Ca2CrO3Cl [P4/nmm]
functional: r2SCAN+rVV10
C33: 91.12 GPa
C44: 50.49 GPa
largest single-site spin moment (m_max): 2.411 μB
orbital moment m_orb of the most strongly magnetic element: -0.020 μB
Poisson's ratio from the Hill-averaged bulk and shear moduli: 0.227

tetragonal Hf3PdNi2 [P4/mmm]
functional: DFT (PBEsol)
C33: 209.2 GPa
C44: 45.78 GPa
Poisson's ratio from the Hill-averaged bulk and shear moduli: 0.397
longitudinal sound velocity v_l (polycrystalline): 4.062 km s⁻¹
speed of sound (shear waves, polycrystal): 1.682 km s⁻¹
elastic Debye temperature θ_D: 223.8 K

tetragonal IrPd5Si3 [I-4m2]
functional: DFT (r2SCAN)
C33: 308.1 GPa
C44: 48.99 GPa
Poisson's ratio from the Hill-averaged bulk and shear moduli: 0.358
longitudinal sound velocity v_l (polycrystalline): 5.231 km s⁻¹
speed of sound (shear waves, polycrystal): 2.463 km s⁻¹
elastic Debye temperature θ_D: 333.6 K

La6CoSn2 [P-62m]
functional: DFT (PBEsol)
C33: 63.59 GPa
C44: 19.90 GPa
Poisson's ratio from the Hill-averaged bulk and shear moduli: 0.344
longitudinal sound velocity v_l (polycrystalline): 3.201 km s⁻¹
speed of sound (shear waves, polycrystal): 1.563 km s⁻¹
elastic Debye temperature θ_D: 170.1 K